Task: estimate the r2SCAN meta-GGA result for brittle cleavage along a (111) sheet of Si solutes occupying Rh lattice sites in Rh in Fm-3m (Si coverage 4.0 atoms nm⁻² or 1 per 4 primitive 1×1 cells, no net cell charge, cleavage through a 2.19 Å interlayer gap) (remark: not checked against measurements).
Answer: relaxed work of separation W_sep (both surfaces combined) 4.25 J/m2

Task: estimate the r2SCAN+rVV10 result for SiH(NMe2)3 adsorbed on fluorinated monoclinic ZrO2(-111), with 18.0 F per nm² (coverage 0.75 per nm², intact) (remark: the surface is metastable, as it has a lower form).
Answer: adsorption-induced deformation energy of the surface 0.25 eV, deformation energy of the adsorbate 0.21 eV, adsorbate-surface interaction energy E_int at the adsorbed geometry -1.39 eV and non-local van der Waals contribution to the adsorption energy -0.63 eV

Task: estimate the HSE06 hybrid DFT result for H interstitial in amorphous In2O3 (EF at the CBM, referenced to ½H2) (remark: a learned potential made the glass; not checked against measurements).
Answer: sample-to-sample standard deviation of the lowest-energy-site formation energy, charge state +1 0.10 eV and standard deviation among samples of the energy of formation at the energetically most favourable site for charge -1, considering only hydridic H at charge -1 0.25 eV

Q: What does r2SCAN+rVV10 with HSE06 band edges give for the point defect Zr_Zn in ZnTe (remark: such peaks were too low in GaN)?
A: The photoluminescence peak energy for radiative recombination of a valence-band hole with the defect in charge state 0 is 1.03 eV.

Q: What does HSE06 hybrid DFT give for the point defect Co_i in monoclinic HfO2 in P2_1/c (lowest formation energy configuration for each q) (remark: the supercell may bias an open shell's anisotropy; not checked against measurements)?
A: The biaxial strain coefficient of the formation energy ((001) plane, tensile strain positive) in charge state +1, Fermi energy at the valence-band maximum is -88 meV/% and the strain derivative of the defect formation energy under uniaxial tension along [100], charge state +1, Fermi level at the VBM is -26 meV/%.

Task: estimate the r2SCAN+rVV10 result for a surface Ni atom (bonded to 4 Si, and to Cl of the adsorbate; 0.2 Å above the adsorbate-free surface's top heavy atom) beside intact adsorbed SnCl4 on bare NiSi (010) substrate (Pnma axes, b < a, c) (coverage 0.89 × 10¹⁴ cm⁻²) (remark: the thin slab distorts; the surface is metastable, as it has a lower form; partly dissociated, with a bond stretched by over 18%; at best metastable, as a reacted form is lower).
Answer: shortest Ni–Si bond length 2.23 Å, length of the longest nickel–silicon bond 2.36 Å and surface–adsorbate Ni–Cl bond length 2.33 Å

Task: estimate the HISS + transition-state theory with a kT/h prefactor result for host-network oxygen near the interface of a-InGa3Zn2O8 covered by a-HfO2 (2.0 Å into the amorphous HfO2 from interface 1, total charge +1, reaction: O-H → H on another O, sought towards the channel's middle) (remark: one path at one site in one model; the reactants have a lower arrangement; not checked against measurements).
Answer: lg(kf/s⁻¹), ZPE-corrected, at 125 °C 9.6 and lg(kf/s⁻¹), ZPE-corrected, at 400 °C 11.2

Q: What does r2SCAN+rVV10 give for the etch step (*O)3Si(OSi(CH3)3) + HF(g) → (*O)3SiF + Si(CH3)3(OH)(g) (HF replacing OSi(CH3)3) on TMS-functionalized amorphous SiO2 with 2.1 O-TMS groups/nm² and 2.1 OH groups/nm² (surface Si with pre-reaction bonds to O of 1.59, 1.61, 1.65 and 1.65 Å, of which the 1.59 Å one breaks, lateral cell area 1.45 nm²) (remark: this method missed its lab check on barriers; one patch of a glass that a learned potential made; one site of one small amorphous model)?
A: The activation energy from the adsorbed state is 1.09 eV, the saddle-point energy relative to the separated-reactant asymptote is 0.58 eV and the activation energy of the reverse reaction starting from the adsorbed products is 1.01 eV.